DFT results

Calculations on AsBiO3 in Cc with r2SCAN+rVV10 yield a V/N of 16.0 Å^3/atom.
Calculations on LiBr3·2H2O in P1 with r2SCAN, of the electrons alone yield a linear birefringence of 0.617 and a refractive index n of 1.804.
With r2SCAN+rVV10, we obtain for TlSe-type InS2Tl an electron density-of-states effective mass of 0.42 m₀, an electron effective mass in the lightest direction of 0.27 m₀, a largest principal value of the conduction-band effective mass tensor of 0.55 m₀, a splitting between the lowest and next conduction bands at the conduction band minimum of 2.10 eV, a density of states effective mass of holes mdh of 0.69 m₀ and a lowest hole effective mass in any crystal direction of 0.43 m₀.
Calculations on AgNa3S2 in Ibam with r2SCAN meta-GGA yield a r2SCAN electronic dielectric constant of 3.81.
With HSE06 hybrid DFT, we obtain for BCeKO6Te in R3 a calculated E_gap of 3.27 eV.
Calculations on Zr2Nb2MoAl in Cmcm with DFT (PBEsol) yield a calculated E_gap of 0.00 eV.
Calculations on GaGeO5Y in P2_1 with r2SCAN meta-GGA yield a density of 5.88 g/cc and an energy of cohesion of 5.74 eV per atom.
With vdW-DF3-opt2, we obtain for HK3Te in Pm-3m a V/N of 29.4 Å^3/atom.
With HSE06+D3, we obtain for PSI in Ama2 a V/N of 29.6 Å^3/atom.
Calculations on YAgS2 in Fd-3m with r2SCAN meta-GGA (remark: without LO-TO splitting) yield a top zone-centre optical mode of 286 cm^-1.
Calculations on BeF4Zn in I4_1/a with r2SCAN meta-GGA yield a net magnetic moment μ of 0.00 μ_B/atom.
Calculations on Br2Se2Ta in C2/m with HSE06 hybrid DFT yield a calculated E_gap of 1.41 eV.